The (110) surface of Mg2RhAu [Fm-3m] (8.9 Å film) was studied in r2SCAN, where its electron work function equals 4.25 eV.